DFT results

HSE06 run on D1a Ni4Mo, r2SCAN structure finished: ρλ along the a axis at constant λ = 14.1 ×10⁻¹⁶ Ω m², product of bulk resistivity and electron mean free path for current along c, with constant mean free path = 8.26 ×10⁻¹⁶ Ω m², product of bulk resistivity and electron mean free path ρ0λ (constant λ, conductivity averaged over directions) = 11.4 ×10⁻¹⁶ Ω m²
r2SCAN run on CoHfAs (No. 62), r2SCAN structure, axes b < a < c (remark: its Fermi surface is small, so slight doping could change this greatly) finished: ρλ along the a axis at constant λ = 259 ×10⁻¹⁶ Ω m², ρ₀λ product along b (constant mean free path approximation) = 132 ×10⁻¹⁶ Ω m², product of bulk resistivity and electron mean free path for current along c, with constant mean free path = 200 ×10⁻¹⁶ Ω m², product of bulk resistivity and electron mean free path ρ0λ (constant λ, conductivity averaged over directions) = 183 ×10⁻¹⁶ Ω m²
LAK run on Nb2Te3 (C2/m), r2SCAN structure, axes b < c < a (remark: without dispersion, so weakly bound layers or chains may lie too far apart) finished: product of bulk resistivity and electron mean free path ρ0λ (constant λ, conductivity averaged over directions) = 52.8 ×10⁻¹⁶ Ω m²
LAK run on CoYGe2 (No. 63), r2SCAN structure, axes c < a < b finished: ρλ along the a axis at constant λ = 11.6 ×10⁻¹⁶ Ω m², ρ₀λ product along b (constant mean free path approximation) = 37.9 ×10⁻¹⁶ Ω m², product of bulk resistivity and electron mean free path for current along c, with constant mean free path = 9.34 ×10⁻¹⁶ Ω m², product of bulk resistivity and electron mean free path ρ0λ (constant λ, conductivity averaged over directions) = 13.7 ×10⁻¹⁶ Ω m²
r2SCAN run on InCu4Ca (No. 216), r2SCAN structure finished: ρ₀ × λ, isotropic constant electron mean free path = 11.8 ×10⁻¹⁶ Ω m²
r2SCAN run on Ta6Zn7 (R-3m), r2SCAN structure finished: ρλ along the a axis at constant λ = 36.8 ×10⁻¹⁶ Ω m², product of bulk resistivity and electron mean free path for current along c, with constant mean free path = 22.1 ×10⁻¹⁶ Ω m², product of bulk resistivity and electron mean free path ρ0λ (constant λ, conductivity averaged over directions) = 30.1 ×10⁻¹⁶ Ω m²
PBEsol run on fcc La (Fm-3m), r2SCAN structure (remark: the structure isn't fully relaxed; the lattice has imaginary phonons at 295 K in one or more functionals) finished: ρ₀ × λ, isotropic constant electron mean free path = 7.97 ×10⁻¹⁶ Ω m²
r2SCAN run on LaOsSi3 (I4mm), r2SCAN structure finished: ρλ along the a axis at constant λ = 22.4 ×10⁻¹⁶ Ω m², product of bulk resistivity and electron mean free path for current along c, with constant mean free path = 12.3 ×10⁻¹⁶ Ω m², product of bulk resistivity and electron mean free path ρ0λ (constant λ, conductivity averaged over directions) = 17.6 ×10⁻¹⁶ Ω m²
PBEsol run on Ni2LiP2 (No. 139), r2SCAN structure finished: ρλ along the a axis at constant λ = 10.9 ×10⁻¹⁶ Ω m², product of bulk resistivity and electron mean free path for current along c, with constant mean free path = 11.7 ×10⁻¹⁶ Ω m², product of bulk resistivity and electron mean free path ρ0λ (constant λ, conductivity averaged over directions) = 11.2 ×10⁻¹⁶ Ω m²
r2SCAN run on Mg (No. 139), r2SCAN structure (remark: in the main functional it relaxed into a higher symmetry; the lattice has imaginary phonons at 295 K in one or more functionals) finished: ρλ along the a axis at constant λ = 8.16 ×10⁻¹⁶ Ω m², product of bulk resistivity and electron mean free path for current along c, with constant mean free path = 8.17 ×10⁻¹⁶ Ω m², product of bulk resistivity and electron mean free path ρ0λ (constant λ, conductivity averaged over directions) = 8.16 ×10⁻¹⁶ Ω m²
HSE06 run on InTi2N MAX phase, r2SCAN structure finished: ρλ along the a axis at constant λ = 19.0 ×10⁻¹⁶ Ω m², product of bulk resistivity and electron mean free path for current along c, with constant mean free path = 13.9 ×10⁻¹⁶ Ω m², product of bulk resistivity and electron mean free path ρ0λ (constant λ, conductivity averaged over directions) = 17.0 ×10⁻¹⁶ Ω m²
r²SCAN + spin-orbit coupling run on full-Heusler Ga2IrLi (remark: not checked against measurements) finished: ρ₀ × λ, isotropic constant electron mean free path = 8.69 ×10⁻¹⁶ Ω m²